{"formula": "Ag1 As1 Cu1 O4", "sg": "I4̄", "case": "neutral Cu on the Ag site, 28-atom cell, from the pure elements", "xc": "r2SCAN meta-GGA", "ΔE_f [eV]": 0.19}
{"formula": "La8 Pd5 Pt1", "sg": "I4̄", "case": "neutral Pd monovacancy (site 1 of 2), 28-atom cell, from the pure elements", "xc": "HSE06 hybrid DFT", "remark": "doubtful: it includes the strain energy of another functional's geometry", "ΔE_f [eV]": 1.90}
{"formula": "Al2 Ba1 Ga2 Sr1", "sg": "P4mm", "case": "neutral Ga monovacancy (site 2 of 2), 24-atom cell, from the pure elements", "xc": "HSE06 hybrid DFT", "remark": "doubtful: it includes the strain energy of another functional's geometry", "ΔE_f [eV]": 1.95}
{"formula": "MgTiPt6", "sg": "P4/mmm", "case": "neutral Ti vacancy, 32-atom cell, from the pure elements", "xc": "HSE06 hybrid DFT", "remark": "doubtful: it includes the strain energy of another functional's geometry", "ΔE_f [eV]": 5.31}
{"formula": "Ge3 La2 Mg1 Ni4", "sg": "P4̄m2", "case": "neutral Ge interstitial, 30-atom cell, from the pure elements", "xc": "r2SCAN meta-GGA", "remark": "doubtful: a label or description may not fit the structure that was computed", "ΔE_f [eV]": 1.07}
{"formula": "Cs1 F7 Sc2", "sg": "Cmmm", "case": "neutral F monovacancy (site 3 of 3), 30-atom cell, from the pure elements", "xc": "r2SCAN meta-GGA", "ΔE_f [eV]": 6.28}
{"formula": "Cd3 Mg3 S5 Se1", "sg": "Pm", "case": "neutral Cd on the Mg site (site 2 of 3), 24-atom cell, from the pure elements", "xc": "r2SCAN meta-GGA", "ΔE_f [eV]": 1.66}
{"formula": "Mo2 P3", "sg": "P6̄m2", "case": "neutral Mo monovacancy, 35-atom cell, P-rich", "xc": "GGA-PBEsol", "ΔE_f [eV]": 2.17}
{"formula": "RbYTl2Cl6", "sg": "R3", "case": "neutral Cu interstitial, 30-atom cell, from the pure elements", "xc": "GGA-PBEsol", "ΔE_f [eV]": 2.65}
{"formula": "Cu1 F6 Y1", "sg": "R3̄", "case": "neutral F monovacancy, 32-atom cell, from the pure elements", "xc": "r2SCAN meta-GGA", "ΔE_f [eV]": 2.36}
{"formula": "ordered Hf₀.₅Zr₀.₅Ta₂", "sg": "F4̄3m", "case": "neutral Hf on the Ta site, 24-atom cell, from the pure elements", "xc": "BEEF-vdW", "remark": "doubtful: it includes the strain energy of another functional's geometry", "ΔE_f [eV]": 0.63}
{"formula": "Hf3Zr2S6Se4", "sg": "P3m1", "case": "neutral Hf vacancy (next to 6 Se), 45-atom cell, from the pure elements", "xc": "r2SCAN+D3(BJ)", "ΔE_f [eV]": 8.19}
{"formula": "Ca1 N4 Sr2 W1", "sg": "Pmn2₁", "case": "neutral Ca on the W site, 32-atom cell, from the pure elements", "xc": "r2SCAN meta-GGA", "ΔE_f [eV]": 8.41}
{"formula": "Ca2 Co1 N2 Ni1", "sg": "Pmmm", "case": "neutral He at an interstitial site, 24-atom cell, from the pure elements", "xc": "GGA-PBEsol", "remark": "doubtful", "ΔE_f [eV]": 1.89}
{"formula": "Mg2 Pd9 W1", "sg": "P4/mmm", "case": "neutral W on the Mg site, 48-atom cell, from the pure elements", "xc": "r2SCAN meta-GGA", "ΔE_f [eV]": 1.19}
{"formula": "Ra2LuMoO6", "sg": "Fm-3m", "case": "neutral Lu-on-Ra antisite, 40-atom cell, from the pure elements", "xc": "r2SCAN+SOC", "ΔE_f [eV]": 2.18}
{"formula": "K1 Se4 Te1 Tl1", "sg": "Cm", "case": "neutral K monovacancy, 28-atom cell, from the pure elements", "xc": "SevenNet-l3i5 (machine-learned potential)", "ΔE_f [eV]": 2.25}
{"formula": "Sn8GeSi7", "sg": "P-4", "case": "neutral Sn vacancy (site 1 of 4), 32-atom cell, from the pure elements", "xc": "rVV10", "remark": "doubtful: it includes the strain energy of another functional's geometry", "ΔE_f [eV]": 2.84}
{"formula": "Cd2 Mg1 Se4 Zn1", "sg": "Pm", "case": "neutral Zn on the Mg site, 32-atom cell, from the pure elements", "xc": "HSE06 hybrid DFT", "remark": "doubtful: it includes the strain energy of another functional's geometry", "ΔE_f [eV]": 1.16}
{"formula": "As2 Cl2 Hg3", "sg": "P1̄", "case": "neutral Cl monovacancy, 35-atom cell, from the pure elements", "xc": "DFT-LDA", "remark": "doubtful: it includes the strain energy of another functional's geometry", "ΔE_f [eV]": 3.05}
{"formula": "Ir1 N2 Sr2", "sg": "I4/mmm", "case": "neutral Ir monovacancy, 25-atom cell, from the pure elements", "xc": "r2SCAN+SOC", "ΔE_f [eV]": 1.89}
{"formula": "ordered PtSe₁.₅Te₀.₅", "sg": "P3m1", "case": "neutral Pt on the Te site (site 2 of 2), 36-atom cell, from the pure elements", "xc": "PET-OMAD-S (machine-learned potential)", "remark": "doubtful: it includes the strain energy of another functional's geometry", "ΔE_f [eV]": 1.66}
{"formula": "ordered Zr₀.₂Ti₀.₈S₂", "sg": "P3̄m1", "case": "neutral S on the Ti site (site 2 of 2), 45-atom cell, from the pure elements", "xc": "SevenNet-l3i5+D3(BJ) (machine-learned potential)", "ΔE_f [eV]": 5.30}
{"formula": "Ag1 Au1 In1", "sg": "P3m1", "case": "neutral Au monovacancy (site 4 of 4), 48-atom cell, from the pure elements", "xc": "r2SCAN-L", "remark": "doubtful: it includes the strain energy of another functional's geometry", "ΔE_f [eV]": 0.23}